Task: estimate the DFT-r2SCAN result for the (10-12) surface of YAgSn (space group P63mc) (ending in half a plane of Ag over Sn and 2 Y and, on the other side, ending in half a plane of Ag over Sn).
Answer: average surface formation energy 1.15 J/m² and directionally averaged mean tensile surface stress f 0.8 N/m

Task: estimate the DFT-r2SCAN result for a (101)-oriented Ca2ZnN2 surface (space group I4/mmm) (Ca termination above N).
Answer: vertical relaxation of surface calcium (negative towards the centre of the slab) -0.20 Å

Q: What does r²SCAN+U give for a (331)-oriented K2MnF6 surface (space group Fm-3m) (half a plane of F termination above half a plane of KF, half a plane of Mn, half a plane of KF, 2 F, half a plane of F and KF, from the bulk band edges)?
A: The valence band maximum below the vacuum level is 8.90 eV.

Task: estimate the r²SCAN with HSE06 band edges result for a vacancy on the Y sublattice in Y3ScO6 (space group Cmc21) (Wyckoff position 8b at (0.2, 0.39, 0.05)).
Answer: (3-/-) thermodynamic transition level above the valence band edge 1.90 eV and (3-/-) thermodynamic transition level below the conduction band edge 3.50 eV

Task: estimate the DFT-r2SCAN result for a (101)-oriented CoIr4 surface (space group I4/m) (Ir termination above Ir, Ir and Ir and, on the other side, Co termination above Ir).
Answer: average surface formation energy 2.91 J/m² and directionally averaged mean tensile surface stress f 1.9 N/m

Task: estimate the r²SCAN with HSE06 band edges result for La on Ca's site in Na2Ca3Si6O16 (space group P-1) (site 2i at 0.4 0.65 0.98, in the growth that favours it most) (remark: further charges may be stable).
Answer: defect formation enthalpy with the Fermi energy at midgap -0.84 eV

Q: What does r²SCAN+U give for a neutral vacancy on the O sublattice in ZnMo2O4 (space group Fd-3m) (O-rich chemical potentials)?
A: The total moment difference (final − initial) is 0.0 μ_B.

Q: What does DFT-r2SCAN give for a (100)-oriented NiCr2Se4 surface (space group C2/m) (half a plane of Ni termination above Se)?
A: The m_loc of the uppermost Ni sites is 0.93 μ_B and the m_loc of the uppermost Cr sites is 2.80 μ_B.

Q: What does DFT-HSE06 give for antisite Zr on the Cu sublattice in CuInZrSe3 (space group Cmcm) (remark: further charges may be stable)?
A: The (2+/3+) thermodynamic transition level above the valence band edge is 0.56 eV, the (2+/3+) thermodynamic transition level below the conduction band edge is 0.23 eV, the (+/2+) thermodynamic transition level above the valence band edge is 0.67 eV, the (+/2+) thermodynamic transition level below the conduction band edge is 0.12 eV, the (0/+) thermodynamic transition level above the valence band edge is 0.79 eV and the (0/+) thermodynamic transition level below the conduction band edge is 0.00 eV.

Task: estimate the DFT-r2SCAN result for Ba2ZnTeO6 (space group R-3m).
Answer: first-neighbor distance r(Te–O) 1.93 Å, first-neighbor distance r(Zn–O) 2.01 Å and first-neighbor distance r(Ba–O) 2.81 Å

Q: What does DFT-r2SCAN give for the (0001) surface of YIr3 (space group R-3m) (ending in half a plane of Ir over Y)?
A: The surface formation energy is 2.18 J/m².

Task: estimate the r²SCAN+rVV10 result for the (021) surface of C10H14CdN4O4 (space group P-1) (ending in N over H).
Answer: vertical relaxation of surface nitrogen (negative towards the centre of the slab) -0.18 Å